Within r²SCAN, Ta at the coincidence interface of Rh(111) with Ti-terminated TiN(111) (most stable site, one solute atom per 1.00 nm², matched at 16:13 surface cells, rotated by 13.9°, TiN strained by -0.4% and -0.4%) (remark: an idealized interface, with no sites tried inside the TiN) is found to have a distance from the Ta solute to the nearest Rh atom of 2.66 angstrom, a q_Bader of the Ta solute of 1.59 e, a μ_Hirshfeld(Ta solute) of 0.00 μB and a V_Vor(Ta solute) of 13.9 Å^3.